Calculated properties

crystal; case; method; remark; defect formation energy at the electrode's E_F, with hcp Ti as the Ti reservoir [eV]
Ti vacancy in a stack of amorphous HfO2 between TiN(001) electrodes with 5.2 more O per nm²; 4.3 Å inside the electrode from interface 1, at a site bonded to 6 N, 8.6×10¹³ per cm²; DFT-r2SCAN; "one site in one model; not checked against measurements"; 3.22